[PBEsol] baddeleyite-type titanium(IV) oxide (P2_1/c): D_calc = 4.635 g/cm3, average distance from each atom to its closest neighbor = 1.909 Å, a-axis length = 4.780 Å, lattice constant b = 4.861 Å, cell parameter along the c axis = 5.002 Å, lattice angle β of the conventional cell = 100.1 degrees [lab value: density = 4.72 g/cm³ (akaogiite)]
[PBEsol] AuNiPdSn (P3m1): D_calc = 11.28 g/cm3, average distance from each atom to its closest neighbor = 2.507 Å, a-axis length = 3.990 Å, cell parameter along the c axis = 5.132 Å, ⟨d_NN⟩ (Ni site, 8-fold coordination) = 2.518 Å
[PBEsol] Be3CdO4 (Pm): D_calc = 4.459 g/cm3, average distance from each atom to its closest neighbor = 1.660 Å, a-axis length = 4.562 Å, lattice constant b = 2.819 Å, cell parameter along the c axis = 5.893 Å, lattice angle β of the conventional cell = 91.06 degrees
[PBEsol] La2ScGaO6 (Fm-3m): D_calc = 6.615 g/cm3, average distance from each atom to its closest neighbor = 2.109 Å, a-axis length = 7.886 Å, ⟨d_NN⟩ (Ga site, 6-fold coordination) = 1.929 Å
[PBEsol] Cu2CdZnO4 (P4/mmm): D_calc = 7.332 g/cm3, average distance from each atom to its closest neighbor = 2.183 Å, a-axis length = 4.374 Å, cell parameter along the c axis = 4.366 Å, ⟨d_NN⟩ (Cu site, 6-fold coordination) = 2.186 Å
[PBEsol] stannic selenide (SnSe2) (P4_2/mnm): D_calc = 5.585 g/cm3, average distance from each atom to its closest neighbor = 2.673 Å, a-axis length = 6.403 Å, cell parameter along the c axis = 4.013 Å, ⟨d_NN⟩ (Se site, 3-fold coordination) = 2.702 Å [lab value: SnSe2 (trigonal, P-3m1): density = 6.01 g/cm³]
[r²SCAN] SnGe2O6 (C2), ordered, space group P1, 33% unlike pairs: D_calc = 4.571 g/cm3, average distance from each atom to its closest neighbor = 1.793 Å, a-axis length = 8.785 Å, lattice constant b = 5.007 Å, cell parameter along the c axis = 11.89 Å, lattice angle β of the conventional cell = 90.21 degrees
[PBEsol] zirconium orthogermanate (ZrGeO4) (P-4m2): D_calc = 5.976 g/cm3, average distance from each atom to its closest neighbor = 1.951 Å, a-axis length = 3.434 Å, cell parameter along the c axis = 5.369 Å, ⟨d_NN⟩ (Ge site, 8-fold coordination) = 2.165 Å
[r²SCAN] WHfSi2O8 (Imm2): D_calc = 7.743 g/cm3, average distance from each atom to its closest neighbor = 1.797 Å, a-axis length = 6.223 Å, lattice constant b = 6.243 Å, cell parameter along the c axis = 6.033 Å, ⟨d_NN⟩ (W site, 6-fold coordination) = 2.016 Å
[PBE] Hg5S4Se (R3m): D_calc = 7.237 g/cm3, average distance from each atom to its closest neighbor = 2.606 Å, a-axis length = 4.280 Å, cell parameter along the c axis = 52.50 Å, ⟨d_NN⟩ (Hg site, 4-fold coordination) = 2.623 Å
[r²SCAN] Ga4In2N3Sb3 (Cm): D_calc = 6.267 g/cm3, average distance from each atom to its closest neighbor = 2.185 Å, a-axis length = 21.72 Å, lattice constant b = 3.302 Å, cell parameter along the c axis = 6.924 Å, lattice angle β of the conventional cell = 102.2 degrees
[PBE+D3(BJ)] ZrHfS2Se2 (P-3m1): D_calc = 5.938 g/cm3, average distance from each atom to its closest neighbor = 2.611 Å, a-axis length = 3.664 Å, cell parameter along the c axis = 11.83 Å, ⟨d_NN⟩ (Hf site, 6-fold coordination) = 2.550 Å